Computed values

Task: estimate the RPBE//rev-vdW-DF2 result for CHOH on the (111) face of rhodium precovered by N,N′-dimethylacetamidinate at 2.5 per nm² (1.57 nm² cell, Me-amd: N,N'-dimethylacetamidinate) (remark: the same calculation in rev-vdW-DF2 missed its lab check on clean surfaces).
Answer: formation energy (gas-phase references: CH4, H2O, H2) 1.99 eV

Task: estimate the rev-vdW-DF2 result for Ni(Me-amd) adsorbed on Al-terminated NiAl(100) (Me-amd: N,N'-dimethylacetamidinate) (remark: this method missed its lab check).
Answer: formation energy relative to Ni(s), CH4(g), NH3(g) and H2(g) 1.59 eV

Task: estimate the r2SCAN+rVV10//rev-vdW-DF2 result for cyclo-C(CH)CCCCH(O) adsorbed on Ir(100) (remark: the same calculation in rev-vdW-DF2 missed its lab check).
Answer: formation energy (gas-phase references: CH4, H2O, H2) 9.07 eV

Task: estimate the HISS result for Al on Si's site near the interface of SiO2 on the polar faces of Al0.25Ga0.75N (1.9 Å into the amorphous SiO2 from interface 2, the N face, (000-1), of Al0.25Ga0.75N against SiO2, at a site bonded to 1 N + 3 O, Fermi level at the VBM of Al0.25Ga0.75N, against fcc Al and Si) (remark: one site in one model; includes a wider rearrangement of the stack; a hybrid's energy for a metal is a doubtful reference; not checked against measurements).
Answer: E_form(q = +1) -0.10 eV

Task: estimate the HISS result for Ga vacancy near the interface of coherently strained Al0.5Ga0.5N on GaN(0001) (4.1 Å into the Al0.5Ga0.5N from interface 1, the Ga face, (0001), of GaN against Al0.5Ga0.5N, at a site bonded to 4 N, Fermi level at the VBM of GaN, against α-Ga) (remark: one site in one model; the defect moves or rebonds away from this site; a hybrid's energy for a metal is a doubtful reference; not checked against measurements).
Answer: E_form(q = +3) 5.19 eV and E_form(q = +2) 6.56 eV

Task: estimate the rev-vdW-DF2 result for Al(hfac)(CH3) adsorbed on Al/Cu-terminated θ-CuAl2(101) (hfac: hexafluoroacetylacetonate) (remark: this method missed its lab check).
Answer: energy of formation from Al(s), CH4(g), H2O(g), HF(g) and H2(g) 6.79 eV

Task: estimate the r2SCAN+rVV10//rev-vdW-DF2 result for cyclo[CCHCHCHCH] adsorbed on Si-terminated NiSi2(111) precovered with 15.6 Si per nm² (1.15 nm² cell) (remark: the same calculation in rev-vdW-DF2 missed its lab check on clean surfaces; the surface itself rearranges; the layer rearranges into a lower form than its reference).
Answer: ΔE_form (ref. CH4(g) and H2(g)) 5.94 eV

Task: estimate the rev-vdW-DF2 result for HfHCp adsorbed on Hf/N-terminated HfN(100) (remark: this method missed its lab check).
Answer: formation energy relative to Hf(s), CH4(g) and H2(g) 3.99 eV